DFT results

Calculations on C on B's site next to a vacancy of B in BN in F-43m (charge -1, spin 1/2, about Cs symmetry, nucleus: B with 4 N at 1.51 to 1.59 Å, 1.51 Å from the atom with the most spin) with HSE06 yield a nuclear quadrupole coupling constant of ¹¹B of 0.48 MHz, a ηQ of 0.70, a net unpaired spin inside the atomic Voronoi polyhedron of -0.008 electrons, an integrated s spin density inside the atomic PAW sphere of -0.004 electrons and an atomic p spin population ρp (PAW sphere) of -0.014 electrons.